First-principles data

WC predicts that PuCu2Si2 (I4/mmm) (remark: not the ground state) has a mean density of states in a window of roughly ±0.2 eV centred on E_F of 1.596 states/eV per atom, a spin polarisation in the vicinity of the Fermi level of 82.98 % and a maximum spin magnetic moment on a single atom of 4.771 μB.